formula & case & method & remark & result \\
\hline
c-silicon & defect pair of a N substitutional and a Se substitutional, charge 0, spin 1/2, about C3v symmetry, nucleus: Si with 4 Si at 2.35 to 2.41 Å, 5.91 Å from the atom with the most spin, mean of 6 alike & DD-PBE0 on HSE06 geometries & the cell is far too small for this state; sensitive to the k-mesh; the isotropic part lacks core polarization & isotropic ²⁹Si hyperfine coupling a -14.4 MHz; axial ²⁹Si hyperfine coupling b (A∥ = a + 2b) -0.50 MHz \\
elementary step Rh(hfac)(CO)$_{2}$* → Rh(hfac)(CO)* + CO* on Si-precovered Rh(111) (10.2 Si/nm²) & 1.57 nm² cell, hfac: hexafluoroacetylacetonate & r2SCAN+rVV10//rev-vdW-DF2 & the same calculation in rev-vdW-DF2 missed its lab check on clean surfaces' barriers; the barrier may be too high, as the path starts above the reactants' lowest state; the slab's lower magnetic state isn't used; it binds differently on the clean surface & energy of the transition state less that on the clean surface, both relative to the gas 1.41 eV \\
H elimination from adsorbed Si$_{3}$H$_{8}$ to adsorbed SiH$_{3}$SiHSiH$_{3}$ on Si-terminated PtSi(011) (lattice axes b < a < c) carrying 6.3 Cl/nm² & 1.58 nm² of surface per periodic cell & rev-vdW-DF2 & this method missed its lab check on clean surfaces' barriers; the surface itself rearranges; it binds differently on the clean surface & energy of the transition state less that on the clean surface, both relative to the gas 0.72 eV \\
gas-phase conversion of Ti(CH$_{3}$)Cl$_{3}$ to Ti(CH$_{3}$O)Cl$_{3}$ via protonolysis by CH$_{3}$OH with release of CH$_{4}$ & - & ωB97X-D3(BJ) & - & Ti-O distance (new bond in the first product) 1.71 Å; Ti-O Mayer bond order (new bond in the first product) 1.16; Hirshfeld charge on the Ti in the first product 0.48 e; H-C distance (new bond in the second product) 1.10 Å; H-C Mayer bond order (new bond in the second product) 1.00 \\